DFT results

LAK on r2SCAN geometries predicts that a Zn atom (neighbours O at 1.94, 1.96 and 1.97 Å; H at 1.74 Å; nearest metal Zn at 3.03 Å; 1.74 Å from the defect) at an O vacancy holding one H (charge +1; as H on metal; the missing O was bonded to 1 In and 3 Zn; nearest metals Zn at 1.9 Å, In at 2.1 Å, Zn at 2.3 Å, Zn at 2.8 Å and Zn at 3.2 Å) in amorphous indium-zinc oxide (1:3 In:Zn) (remark: such values missed their lab check; a learned potential made the glass) has a quadrupole coupling C_Q of ⁶⁷Zn of 23.1 MHz and a field-gradient asymmetry η of 0.50.
ωB97X-D3(BJ) gives gaseous TaOF (name: fluorooxotantalum) a zero-point energy of 0.121 eV.
transition-state theory on r2SCAN+rVV10 predicts that the reaction MoCl5 → MoCl4* + Cl* at a full inhibitor layer of butylphosphonic acid (bound by BuPO3H2 + OH* → PC4H10O3* + H2O; 3.4 per nm²), less one molecule per cell, on amorphous TiO₂ surface bearing 4.1 OH groups per nm² (at a gas pressure of 10 Pa, in a 1.46 nm² simulation cell) (remark: not checked against measurements; from a constrained structure, not a true saddle; one patch of a glass that a learned potential made; the reference layer relaxed to a lower form; with estimated vibrations) has a log10 of the prefactor of the reaction from the adsorbed state in s⁻¹ (400 °C) of 13.2 and a log10 of the rate constant of the reaction from the adsorbed state in s⁻¹ (400 °C) of 3.7.
ωB97M-V//ωB97X-D3(BJ) gives gaseous RuH2F2⁻ (doublet, anion of: difluorodihydridoruthenium) an electronic energy of the quartet relative to the doublet of 0.34 eV.
DD-PBE0 on HSE06 geometries gives a N-on-O substitution in IGZO (P2/m) (Ga and Zn ordered in rows, charge +1, spin 1, on the O site with 2 Ga and 2 Zn at a mean 1.99 Å, about Cs symmetry, nucleus: In with 6 O at 2.14 to 2.21 Å, 4.59 Å from the atom with the most spin, mean of 2 alike) (remark: this charge is never the stable one; the isotropic part lacks core polarization) an isotropic ¹¹⁵In hyperfine coupling a of -11.7 MHz and an axial ¹¹⁵In hyperfine coupling b (A∥ = a + 2b) of 0.61 MHz.
ωB97X-D3(BJ) gives gaseous MgHEt⁺ (doublet, cation of: ethylhydridomagnesium) a zero-point energy of 1.811 eV.
ωB97M-V//ωB97X-D3(BJ) gives the gas-phase dissociative electron attachment e⁻ + BMe2Br → BMeBr⁻ + CH3 (remark: not checked against measurements) a thermochemical threshold energy at 0 K of 3.69 eV.
r2SCAN+rVV10 gives tetragonal (P42/nmc) HfO₂:Al,F with Al at a cation-site fraction of 3.12% and F at an anion-site fraction of 1.56% (fully relaxed Hf₃₁AlO₆₃F supercell, one special quasi-random structure) (remark: this method missed its lab check; the tetragonal cell is distorted, and is tetragonal only on average) an energy relative to the polar Pca21 phase of 55.9 meV per formula unit.
PW6B95-D3(BJ)//ωB97X-D3(BJ) predicts that the product complex of the gas-phase ligand exchange CrO2Cl2 + AlH3 → CrH(O)2Cl + AlH2Cl (singlet) (remark: not checked against measurements) has an enthalpy at 298 K relative to the separated reactants of -213.4 kJ/mol.
PBE0-D4//rev-vdW-DF2 gives solid Ti(C8H11)2Cl2 (C8H11 has SMILES Cc1c[c-](C)cc1C) (molecular crystal, space group C2/c, 2 formula units per primitive cell) (remark: the same calculation in rev-vdW-DF2 missed its lab check on differences between like compounds) a static sublimation energy (no vibrations) of 117.1 kJ/mol, a sublimation enthalpy at 298 K (estimated as the static energy minus 2RT) of 112.1 kJ/mol and a D4 dispersion part of the static sublimation energy of 119.6 kJ/mol.
scalar-relativistic ωB97M-V predicts that the B + C system (two neutral atoms in free space) (lowest potential curve found, separated-atom asymptote set to zero) (remark: not checked against measurements) has an interaction energy (0.05 Å apart) of 6367.8 eV, an interaction energy (0.07 Å apart) of 4098.9 eV, an interaction energy (0.1 Å apart) of 2491.6 eV, an interaction energy (0.125 Å apart) of 1783.8 eV, an interaction energy (0.15 Å apart) of 1331.1 eV and an interaction energy (0.2 Å apart) of 795.7 eV.
RPBE//rev-vdW-DF2 gives the Cl-transfer step from adsorbed AlCl₂ to the W(110) surface, AlCl₂* → AlCl* + Cl* (remark: this method puts whole depositions too far uphill; a pose with a barely broken bond is lower) a reaction energy (each species adsorbed separately) of -0.81 eV.
r2SCAN+rVV10 predicts that the reaction Sn* + 4 F* + HCl(g) → Sn vacancy + SnF3Cl(g) + HF(g) at a top Sn atom (originally bonded to 5 O and 1 F) on SnO₂(110) (rutile, fluorinated, F coverage 9.3 nm⁻²) (surface area of 1.29 nm² per cell) (remark: this method missed its lab check on which materials etch; sensitive to the slab's thickness) has an overall reaction energy per atom removed of 5.54 eV.
r2SCAN+rVV10 gives a free-standing (010) slab of polar orthorhombic (Pca21) HfO₂ with 6 cation layers (top and bottom surfaces each losing 1 O per 26 Å² cell and gaining 2 F per O lost, polar direction c) (remark: not checked against measurements) a surface stress along the cell's 5.04 Å edge (positive if tensile) of -1.49 N/m, a surface stress perpendicular to the cell's 5.04 Å edge (positive if tensile) of 0.98 N/m and a magnitude of the shear surface stress along the cell's 5.04 Å edge of 0.55 N/m.
DFT-PBEsol predicts that the Ta–vacancy pair moving on the Ti sublattice in C54-titanium disilicide (path: the lowest for long-range travel) (remark: not checked against measurements) has a migration barrier of 4.95 eV.
r2SCAN+rVV10 predicts that sphalerite-type AlN with Ca and V occupying 16.7% and 8.33% of the cation sublattice, respectively (fully relaxed Al₃₆Ca₈V₄N₄₈ supercell, one special quasi-random structure) has an effective coordination number of Al of 3.9, a mean bond length of Al of 1.900 Å, an effective coordination number of V of 3.8, a mean bond length of V of 1.826 Å, an effective coordination number of Ca of 3.9 and a mean bond length of Ca of 2.254 Å.
r2SCAN+rVV10 predicts that SiH₂I₂ on clean Ru(0001) (coverage 0.99 per nm², reacted: split into Si (on Ru), 2 × H (on Ru) and 2 × I (on Ru), 2 Si-H and 2 I-Si bonds opened) has a shortest bond from adsorbate I to surface Ru of 2.69 Å, a shortest bond from adsorbate Si to surface Ru of 2.31 Å and a shortest bond from adsorbate H to surface Ru of 1.85 Å.
ωB97X-D3(BJ) predicts that gaseous ReS⁻ (quintet, anion of: rhenium monosulfide) has a zero-point energy of 0.030 eV and a harmonic wavenumber of 490 cm-1.
r2SCAN ΔSCF on r2SCAN+rVV10 geometries predicts that a C atom (bonded to 3 H and O) of intact adsorbed MeOH on Mo(110), with half a layer of O in threefold hollows (2×1) (coverage 0.89 per nm²) has a core-level C 1s binding energy (from the Fermi level, calibrated to one measured line) of 286.79 eV.
PBE0-D3(BJ)//ωB97X-D3(BJ) predicts that the reactant complex of the gas-phase oxidative addition Rh(acac) + N2H4 → Rh(acac)(NH2)2 (triplet; acac: acetylacetonate) (remark: not checked against measurements; a ground state's spin is unsure) has an enthalpy at 298 K relative to the separated reactants of -122.6 kJ/mol.
DD-PBE0 on r2SCAN+rVV10 geometries gives a rutile TiO₂ supercell (16 formula units) containing 1 oxygen vacancy and 2 Al substituting for Ti (most stable configuration found, (101)-oriented film, +2% in-plane biaxial strain, P1 symmetry) (remark: not checked against measurements; the rutile cell can't hold a distortion that may lower it; for one orientation of the dopants) a theoretical band gap of 3.44 eV.
optB88-vdW//PBE0-D3(BJ) predicts that the gas-phase reaction Rh(C2H4)2(acac) → Rh(C2H4)2 + acac (acac: acetylacetonate) (remark: not checked against measurements) has a reaction enthalpy at 298 K of 374.1 kJ/mol.
r2SCAN+rVV10 predicts that Sc-doped wurtzite ZnO with Sc on 4.17% of cation sites and charge-compensating vacancies on 2.08% of cation sites (fully relaxed Zn₄₅Sc₂O₄₈ supercell, one special quasi-random structure) has a mean Bader charge of Zn of 1.29 e, a mean Bader charge of Sc of 2.04 e and a mean Bader charge of O of -1.29 e.
DFT (r2SCAN) gives a Ga atom (neighbours O at 1.78, 1.84 and 1.85 Å; H at 1.67 Å; nearest metal Ga at 2.76 Å; 1.67 Å from the defect) at an O vacancy holding one H (charge +1; as H on metal; the missing O was bonded to 3 Ga; nearest metals Ga at 1.7 Å, Ga at 2.0 Å, Ga at 2.7 Å, Zn at 3.2 Å and Zn at 3.2 Å) in amorphous gallium-zinc oxide (1:1 Ga:Zn) (remark: not checked against measurements; a learned potential made the glass; without the cell's charged background, about 0.2 eV higher per unit of positive charge; with the core hole its sign may differ) an initial-state Ga 1s binding-energy shift (relative to its element's mean in the defect-free film) of 0.63 eV and an initial-state Ga 1s binding-energy shift (relative to the same atom without the defect) of 0.52 eV.